r2SCAN run on InGaZnO4 (amorphous), In atom (bonded to 6 O; 2.92 Å from the defect) at interstitial H (charge +1; as a hydroxyl; nearest metals Ga at 2.5 Å, Zn at 2.5 Å, Zn at 2.7 Å, Ga at 2.7 Å and Ga at 2.8 Å) (remark: not checked against measurements; a learned potential made the glass; includes a lasting rearrangement of the glass; without the cell's charged background, about 0.2 eV higher per unit of positive charge; with the core hole its sign may differ) finished: initial-state indium 1s core-electron binding energy minus its mean value in the film without defects = -0.03 eV, initial-state indium 1s core-electron binding energy minus that of the same atom without the defect = 0.15 eV